Calculated properties

AlBAs2, (11-20)-oriented film, thickness ≈ 9 Å, indexed as {110} in the underlying cubic cell, P substituted for the outermost As; LAK; E_vac − E_CBM 4.5 eV
BiTeCl (P63mc), sheet, 1 layer; LDA (remark: doubtful); E_vac − E_CBM 5.3 eV
rhombohedral Sb2Se2Te (R-3m, No. 166), two-dimensional (2D) nanosheet, 2-layer stack; PBE+D3(BJ); E_vac − E_CBM 4.7 eV
LaRhO3 (Pnma), (001) surface, 10.9 Å film; PBEsol; E_vac − E_CBM 4.2 eV
Hg4ZnTe5 (I-4m2), (100) surface, 7.0 Å film; LDA; E_vac − E_CBM 4.3 eV
CdI2-type tin diselenide, two-dimensional (2D) nanosheet, 2-layer stack; PBE+D3(BJ); E_vac − E_CBM 5.3 eV [experimental value: SnSe2 (P-3m1): electron affinity = 5.18 eV (n-type)]
GeBi2S2Te2, two-dimensional (2D) nanosheet; PBEsol (remark: doubtful); E_vac − E_CBM 5.2 eV
rhombohedral ordered PbSe0.5Te0.5 (R-3m, No. 166), (11-20) surface, film thickness 6.8 Å; r2SCAN (remark: doubtful: the k-points may have missed a band edge, or a crossing of bands); E_vac − E_CBM 4.4 eV
AlGa2B3N6 (Cm), (010) surface, 4.3 Å film; SCAN; E_vac − E_CBM 4.1 eV
Cd2HgS2Te (P3m1), (11-20) surface, 6.4 Å film; HSEsol; E_vac − E_CBM 4.1 eV
SrBiO2Cl (Cmcm), (100) surface, 5.7 Å film; r2SCAN; E_vac − E_CBM 3.5 eV
Bi3Sb3Se8S, two-dimensional (2D) nanosheet; HSE06; E_vac − E_CBM 4.9 eV